DFT-r2SCAN gives GaAlNP (R3m, #160) (at 10 GPa) a lowest optical phonon at the zone centre (negative if imaginary) of 122.3 cm⁻¹.
DFT-PBE predicts that intermetallic Co3Ni2Pd (P-3m1, #164) has a volume of 11.8 Å³ per atom.
HSE03 predicts that a two-dimensional crystal of GeSSe (on the lattice of PtSSe) has a calculated band gap of 0.84 eV.
DFT-PBE predicts that Tl3AsS3 (R3m, #160) (+4.5% shear strain between [0001] and [11-20]) has a calculated smallest direct gap of 0.745 eV.